Calculated properties

* interstitial H in amorphous InGaZnO4 of low density (5.53 g/cm³), 168-atom sample no. 6: HSE06 + transition-state theory with r2SCAN prefactors (remark: a learned potential made the glass; the activation energy is too high, to judge by measurements) common logarithm of the defect's effective diffusion coefficient in cm² s⁻¹, 100 °C, EF = EC, trapping at charge -1 included -19.9, common logarithm of the defect's effective diffusion coefficient in cm² s⁻¹, 200 °C, EF = EC, trapping at charge -1 included -16.3, common logarithm of the defect's effective diffusion coefficient in cm² s⁻¹, 300 °C, EF = EC, trapping at charge -1 included -14.0, common logarithm of the defect's effective diffusion coefficient in cm² s⁻¹, 400 °C, EF = EC, trapping at charge -1 included -12.4